crystal  space group  system  theory  cubic anharmonic force as a percentage of the harmonic force at classical thermal displacements  percentage of the inverse lifetime of heat-carrying phonons due to four-phonon collisions  percentage of lattice thermal conductivity from wave-like tunnelling
niobium hemicarbide  P-3m1  at 600 K  DFT (r2SCAN)  16  18  0.00